Computed values

With DFT (PBEsol), we obtain for Ag<sub>Mg</sub> in SrMgCu<sub>2</sub>Si<sub>2</sub> (P-3m1, No. 164) (1 in 4) a density of states within about 0.4 eV of the Fermi energy of 0.400 states/eV per atom.
Calculations on Ga<sub>2</sub>PSb(110) surface (I-42d, No. 122) (16.3 Å film) with DFT (r2SCAN) yield an electron affinity of 4.03 eV.
With DFT (r2SCAN), we obtain for Fe4Co3Ni9 (R-3m) an enthalpy of formation of -0.11 eV atom⁻¹.
Calculations on Ca<sub>4</sub>PoTe<sub>3</sub> (Pm-3m, No. 221) with hybrid DFT (HSE06) yield an enthalpy of formation of -1.77 eV atom⁻¹.
With hybrid DFT (HSE06), we obtain for Cd<sub>3</sub>Hg<sub>2</sub>SeTe<sub>4</sub> (R3m, No. 160) a theoretical largest energy gap near the Fermi level of 0.468 eV and a theoretical electronic gap between occupied and empty levels of 0.468 eV.
Calculations on Y2BiO2 (Fmmm) with MS0 yield a theoretical E<sub>gap</sub> of 0.00 eV. Experimentally, Y2BiO2 (I4/mmm) has a band gap of 0 eV (a metal, no gap).
Calculations on AuAg5Zn6 (Cmmm) with DFT (r2SCAN) yield a density of states within about 0.4 eV of the Fermi energy of 0.232 states/eV per atom.
Calculations on P<sub>C</sub> (next to 4 Si) in SnSi<sub>5</sub>C<sub>6</sub> (C222, No. 21) (1 in 12) with PBEsol+D3(BJ) (remark: doubtful: it includes the strain energy of another functional's geometry) yield a ΔE<sub>sub</sub> of 1.57 eV.
Calculations on Ga<sub>Cd</sub> (site 1 of 2) in Mg<sub>2</sub>CdZnO<sub>4</sub> (Pm, No. 6) (1 in 4) with DFT (PBEsol) yield a theoretical largest energy gap near the Fermi level of 1.031 eV and a theoretical electronic gap between occupied and empty levels of 0.000 eV.
With DFT (r2SCAN), we obtain for Pd<sub>2</sub>NiZn (P4/mmm, No. 123) an a-axis lattice constant of 4.247 Å and a length of lattice vector c of 2.944 Å.
Calculations on Pt<sub>5</sub>Ge(110) surface (C2/m, No. 12) (13.4 Å film) with hybrid DFT (HSE06) yield a density of states within about 0.2 eV of the Fermi energy of 0.522 states/eV per atom.
With rVV10, we obtain for S<sub>Cl</sub> (site 1 of 3) in Ru<sub>2</sub>Cl<sub>5</sub>Br (Amm2, No. 38) (1 in 20) a ΔE<sub>sub</sub> of 0.64 eV.
Calculations on the (100) surface of Ti2NbGe2 (P4/mbm) (10.2 Å film) with HSEsol yield a workfunction of 4.16 eV.
With DFT (PBEsol), we obtain for CsTl<sub>2</sub>NbTe<sub>4</sub>(001) surface (I-42m, No. 121) (18.0 Å film) an ionization energy of 5.15 eV.
With DFT (r2SCAN), we obtain for Rb<sub>2</sub>CdF<sub>4</sub>(001) surface (I4/mmm, No. 139) (13.8 Å film) an electron affinity of 1.34 eV.
Calculations on SrHOBr (C2/m, No. 12) with DFT (PBEsol) yield an a-axis lattice constant of 10.97 Å, a b lattice parameter of 4.246 Å and a length of lattice vector c of 7.252 Å.